When Ca<sub>6</sub>N<sub>3</sub>H<sub>2</sub>I [P-3m1] is calculated with r2SCAN shifted to the HSE06 gap, the RI (long-wavelength limit) is 2.20, the ε<sub>∞</sub> is 4.82, the 589 nm refractive index is 2.32, the long-wavelength birefringence is 0.067, the Δn at 589 nm is 0.099 and the Abbe no. is 12.
When C<sub>12</sub>H<sub>12</sub>N<sub>4</sub> [C2/c] is calculated with r2SCAN+rVV10, the hole mass along the b-axis is 1.1 m₀, the effective mass of holes in the c direction is 2.5 m₀ and the hole effective mass along a* is 49 m₀.
When BaNi<sub>2</sub>Sn<sub>2</sub> [C2/m] is calculated with r2SCAN, the orbital-resolved DOS at E<sub>F</sub> for Ba 5d (eV⁻¹ per Ba atom) is 0.36, the orbital-resolved DOS at E<sub>F</sub> for Ni 3d (eV⁻¹ per Ni atom) is 0.54, the orbital-resolved DOS at E<sub>F</sub> for Sn 5s (eV⁻¹ per Sn atom) is 0.047 and the orbital-resolved DOS at E<sub>F</sub> for Sn 5p (eV⁻¹ per Sn atom) is 0.45.
We ran r2SCAN+U+rVV10 on Mo2OCl8 [C2/m] and found that its electron mass 3° off the a-axis is 2.2 m₀, its electron effective mass along [010] is 3.1 m₀ and its effective electron mass at 3° to the ab-plane normal is 14 m₀.
When RbSiS<sub>3</sub> [P-1] is calculated with r2SCAN+rVV10, the DOS effective mass m<sub>d</sub>* of the conduction band is 1.5 m₀, the effective conduction band density of states (300 K) is 4.6e+19 per cm³, the splitting between the lowest and second-lowest conduction bands is 0.48 eV, the effective mass (holes) is 1.4 m₀, the hole DOS effective mass is 2.2 m₀ and the effective density of states in the valence band at 300 K is 8.4e+19 per cm³.
When Sr<sub>4</sub>Pd<sub>4</sub>O<sub>11</sub> [Pm] is calculated with r2SCAN, the second-order elastic constant C<sub>44</sub> is 47.1 GPa, the second-order elastic constant C<sub>55</sub> is 83.9 GPa, the second-order elastic constant C<sub>66</sub> is 39.9 GPa, the second-order elastic constant C<sub>15</sub> is -1.8 GPa, the second-order elastic constant C<sub>25</sub> is -7.6 GPa and the second-order elastic constant C<sub>35</sub> is 9.0 GPa.
When Bi2IrHf6 [P-62m, #189] is calculated with r2SCAN, the electron occupation of the 6p subshell per bismuth atom is 3.6 and the occupied Bi 6p band centre relative to E<sub>F</sub> is -3.91 eV.
When Zn3V9O16 [C2] is calculated with r2SCAN+U, the ⟨q<sub>Bader</sub>⟩(Zn) is 1.34 e, the ⟨q<sub>Bader</sub>⟩(V) is 1.89 e and the ⟨q<sub>Bader</sub>⟩(O) is -1.31 e.